Computed values

Formula & Space group & Method & Effective mass of electrons [m₀] \\
\hline
Ca6SO2I6 & P-31m & r²SCAN+D3(BJ) & 0.76 \\